DFT results

## MnTi2Se4 in C2/m, 120° spin spiral
WC results
density of electronic states g(E) within roughly 0.4 eV on either side of the Fermi level: 0.616 states/eV per atom
highest spin magnetic moment among all atomic sites: 3.766 μ_B
E − E(FM start): 39.51 meV per Mn atom

## Ca3Mn2N4 in C2/m, no spin
SOGGA results
density of electronic states g(E) within roughly 0.4 eV on either side of the Fermi level: 0.518 states/eV per atom

## FeIr2Zn in R-3m, noncollinear tetrahedral spin configuration
AM05 results
remark: doubtful
density of electronic states g(E) within roughly 0.4 eV on either side of the Fermi level: 0.907 states/eV per atom
energy relative to the FM-initialized state: 74.22 meV per Fe atom

## ordered Sn0.5Ge0.5Pb2 in P3m1
DFT-PBEsol results
density of electronic states g(E) within roughly 0.4 eV on either side of the Fermi level: 0.304 states/eV per atom

## TaV2Nb2Si10 in I4/mmm, at 2.5 GPa
DFT-r2SCAN results
density of electronic states g(E) within roughly 0.4 eV on either side of the Fermi level: 0.339 states/eV per atom

## LaZnAlGaGe in P4mm
v2-sregTM results
density of electronic states g(E) within roughly 0.4 eV on either side of the Fermi level: 0.438 states/eV per atom

## Y4Hf2As5P in Cm, uniaxially strained by +1.2% along [010]
BEEF-vdW results
density of electronic states g(E) within roughly 0.4 eV on either side of the Fermi level: 0.292 states/eV per atom

## Cr4InTe8 in F-43m, FM configuration
DFT-r2SCAN results
density of electronic states g(E) within roughly 0.4 eV on either side of the Fermi level: 0.308 states/eV per atom
spin polarization P close to the Fermi level: 39.44 %
highest spin magnetic moment among all atomic sites: 3.020 μ_B